DFT results

## wurtzite-structure AlN containing 16.7 at.% magnesium and 16.7 at.% zirconium relative to total cations, (0001) film with εxx = εyy = -2% in the film plane, one Al32Mg8Zr8N48 SQS supercell, all dipoles reversed together via the layered hexagonal structure
r2SCAN+rVV10 results
remark: not checked against measurements
switching barrier Eb: 396.4 meV per formula unit
energy of the switched state relative to the initial state, with the dopant sites unchanged: -5.6 meV per formula unit
spontaneous polarization Ps (half the switched charge along c): 126.9 μC cm⁻²

## Hf0.5Zr0.5O2 (polar orthorhombic, No. 29) doped with Ba and Ta on 6.25% and 12.5% of the cation sites respectively, stress-free, single Hf13Zr13Ta4Ba2O64 special quasirandom structure, lowest-barrier path found without constraints for polarization reversal in 32 formula units
GGA-PBEsol results
remark: not checked against measurements; the saddle is unconfirmed
switching barrier Eb: 17.8 meV per formula unit

## HfO2 (polar orthorhombic, No. 29) doped with Al and V on 6.25% and 6.25% of the cation sites respectively, stress-free, single Hf28Al2V2O64 special quasirandom structure, lowest-barrier path found without constraints for polarization reversal in 32 formula units
GGA-PBEsol results
remark: not checked against measurements; the path passes a structure below both polar states
switching barrier Eb: 13.2 meV per formula unit

## wurtzite AlN with Ca on 16.7% of the cation sites and Hf on 16.7% of the cation sites, (0001) film at +3% biaxial strain, one quasi-random Al32Ca8Hf8N48 cell, uniform polarization reversal through the layered hexagonal structure
DFT-LDA results
remark: not checked against measurements
switching barrier Eb: 109.1 meV per formula unit
energy of the switched state relative to the initial state, with the dopant sites unchanged: -18.6 meV per formula unit
spontaneous polarization Ps (half the switched charge along c): 92.3 μC cm⁻²

## HfO2 (polar orthorhombic, No. 29) doped with Y and Nb on 6.25% and 6.25% of the cation sites respectively, (001) layer, +2% biaxial strain, one quasi-random Hf28Y2Nb2O64 structure, lowest polarization-inversion path found with no constraint on the path, 32 formula units
GGA-PBEsol results
remark: not checked against measurements; the path passes a structure below both polar states; its saddle is one of uniform reversal
switching barrier Eb: 9.9 meV per formula unit

## polar orthorhombic ZrO2 (space group 29) with cation-site In at 6.25% and compensating O vacancies on 1.56% of the O sublattice, (111) layer, +2% biaxial strain, one quasi-random Zr30In2O63 structure, lowest polarization-inversion path found with no constraint on the path, 32 formula units
HSE06 on r2SCAN+rVV10 geometries results
remark: not checked against measurements; its saddle is one of uniform reversal
switching barrier Eb: 13.2 meV per formula unit

## wurtzite-structure AlN containing 16.7 at.% magnesium and 16.7 at.% silicon relative to total cations, (0001) layer, 0% biaxial strain, one quasi-random Al32Mg8Si8N48 structure, lowest polarization-inversion path found with no constraint on the path, 48 formula units
DFT-LDA results
remark: not checked against measurements
switching barrier Eb: 87.6 meV per formula unit

## polar orthorhombic (Pca21) ZrO2 with V on 12.5% of the cation sites and N on 6.25% of the anion sites, zero external stress, single Zr28V4O60N4 SQS cell, concerted ferroelectric switching via tetragonal geometry
HSE06 on r2SCAN+rVV10 geometries results
remark: not checked against measurements; the polar phase is strongly distorted; a more distorted form of the stress-free polar phase is lower
switching barrier Eb: 63.2 meV per formula unit

## Hf0.5Zr0.5O2 (polar orthorhombic, No. 29) doped with Al and P on 3.12% and 3.12% of the cation sites respectively, zero external stress, single Hf15Zr15AlPO64 SQS cell, concerted ferroelectric switching via tetragonal geometry
DFT-LDA results
remark: not checked against measurements; the tetragonal structure is distorted
switching barrier Eb: 41.8 meV per formula unit
energy of the switched state relative to the initial state, with the dopant sites unchanged: 15.5 meV per formula unit
spontaneous polarization Ps (half the switched charge along c): 48.5 μC cm⁻²

## orthorhombic (oIII, Pca2_1) ZrO2 with 3.12% of its oxygen sites left vacant without charge compensation, (001) film, 0% biaxial strain, Zr32O62 supercell, uniform polarization reversal via the tetragonal phase
r2SCAN+rVV10 results
remark: not checked against measurements
switching barrier Eb: 45.4 meV per formula unit
energy of the switched state relative to the initial state, with the dopant sites unchanged: 0.1 meV per formula unit
spontaneous polarization Ps (half the switched charge along c): 55.7 μC cm⁻²

## wurtzite-structure ZnO containing 4.17 at.% sodium and 4.17 at.% indium relative to total cations, stress-free, single Zn44Na2In2O48 special quasirandom structure, lowest-barrier path found without constraints for polarization reversal in 48 formula units
r2SCAN meta-GGA results
remark: not checked against measurements
switching barrier Eb: 54.3 meV per formula unit

## wurtzite-structure GaN containing 16.7 at.% calcium and 16.7 at.% hafnium relative to total cations, (0001) film with εxx = εyy = 0% in the film plane, one Ga32Ca8Hf8N48 SQS supercell, all dipoles reversed together via the layered hexagonal structure
r2SCAN meta-GGA results
remark: not checked against measurements
switching barrier Eb: 338.9 meV per formula unit
energy of the switched state relative to the initial state, with the dopant sites unchanged: -1.6 meV per formula unit
spontaneous polarization Ps (half the switched charge along c): 114.2 μC cm⁻²

## HfO2 (polar orthorhombic, No. 29) doped with Ca and Ta on 3.12% and 6.25% of the cation sites respectively, all stresses relaxed to zero, one SQS model Hf29Ta2CaO64, homogeneous (not domain-wall) switching with polar and spacer layers swapped
HSE06 on r2SCAN+rVV10 geometries results
remark: not checked against measurements; may be too low, as this method's own top may lie elsewhere; another path to the same state is lower
switching barrier Eb: 37.2 meV per formula unit

## polar o-phase HfO2 (Pca21, No. 29) with S at an anion-site fraction of 1.56%, unclamped Hf32O63S supercell, homogeneous polarization inversion via centrosymmetric Pbcm, O shifting across the cation planes
r2SCAN+rVV10 results
remark: not checked against measurements
switching barrier Eb: 147.7 meV per formula unit
energy of the switched state relative to the initial state, with the dopant sites unchanged: 0.1 meV per formula unit
spontaneous polarization Ps (half the switched charge along c): 65.3 μC cm⁻²

## polar orthorhombic (Pca21) ZrO2 with Ca on 3.12% of the cation sites and W on 3.12% of the cation sites, stress-free, one quasi-random Zr30CaWO64 cell, uniform polarization reversal with the polar and spacer layers swapping roles
r2SCAN meta-GGA results
remark: not checked against measurements
switching barrier Eb: 30.4 meV per formula unit
energy of the switched state relative to the initial state, with the dopant sites unchanged: 0.0 meV per formula unit
spontaneous polarization Ps (half the switched charge along c): 50.1 μC cm⁻²

## wurtzite-structure AlN containing 12.5 at.% zinc and 4.17 at.% tungsten relative to total cations, stress-free, single Al40Zn6W2N48 special quasirandom structure, lowest-barrier path found without constraints for polarization reversal in 48 formula units
r2SCAN meta-GGA results
remark: not checked against measurements
switching barrier Eb: 81.0 meV per formula unit